The etch step (*C)SiF3 + HF(g) → *CH + SiF4(g) (HF breaking the last Si-C back bond; once the site has reacted with 2 HF) on 4H-SiC(0001), with one H on each top Si atom (0.98 nm² cell) was studied in r2SCAN+rVV10 (remark: not checked against measurements; on the hexagonally stacked one of this polytype's two terraces), where its initial-state adsorption energy E_ad (negative for binding) equals -0.23 eV. the decomposition of CHOH* into HCO* and H* over the Mo/Si-terminated (110) facet of MoSi2 in its tetragonal phase was studied in rev-vdW-DF2 (remark: this method missed its lab check), where its activation barrier relative to the adsorbed reactant equals 0.41 eV.